Crystal; System; Theory; Remark; Result
ZrCl₄ adsorbed on a chlorinated α-Al₂O₃(0001) surface with 5.1 Cl per nm² in terminal sites and 5.1 OH per nm² in bridging sites; molecular adsorption, coverage 0.73 nm⁻²; RPBE-D3//r²SCAN+rVV10; not checked against measurements; binding energy to the surface (negative if bound) -0.12 eV
single Rh adatom at a type-A step edge (square microfacet) of Hf(0001); -; RPBE; "the same calculation in r2SCAN+rVV10 missed its lab check on barriers; the slab's magnetism may be an artefact"; "diffusion barrier for hops on the terrace above the step 0.366 eV; Ed for hopping along the lower side of the step edge 0.715 eV; step-descent barrier by hopping, from the upper step edge 1.032 eV; excess energy of the hop-down transition state over the terrace-hop transition state 0.625 eV; exchange barrier for interlayer transport down the step, measured from the upper-edge site 0.928 eV; excess energy of the exchange-descent transition state over the terrace-diffusion transition state 0.521 eV"
C substituting for Si at the Σ3 (111)[1-10] symmetric tilt grain boundary in diamond-cubic Si; charge state 0, one solute atom per 1.16 nm²; HSE06; not checked against measurements; minimum segregation energy over all sites, relative to a substitutional site in bulk Si (negative if bound) 0.17 eV
a-SiO₂ with F at an areal density of 4.1 × 10¹⁴ cm⁻²; "etch step (*O)SiF3 + HF(g) + H2O(g) → *OH + H2O(g) + SiF4(g) (HF breaking the last Si-O back bond, with H2O as the proton's relay; once the site has reacted with 1 HF), Si center with bond distances of 1.56, 1.57 and 1.57 Å to F and 1.61 Å to O before reaction, 1.61 Å bond cleaved, 1.45 nm² simulation cell"; HSE06-D3(BJ)//r²SCAN+rVV10; "one edge is a state of the slab's back; one patch of a glass that a learned potential made; one site of one small amorphous model; the surface is metastable, as it has a lower form"; "calculated thin-slab energy gap before the reaction step, taking surface states into account 7.62 eV; highest occupied orbital energy of the initial slab on the absolute vacuum scale -9.85 eV; lowest unoccupied level of the slab relative to the vacuum level before reaction -2.23 eV; calculated gap between the highest occupied and lowest unoccupied levels of the thin slab, surface states included, after the step and loss of any gaseous product 7.54 eV; E_HOMO − E_vac of the slab (after the step, any gaseous product desorbed) -9.29 eV; vacuum-aligned lowest unoccupied level of the product slab, free of gaseous products -1.75 eV"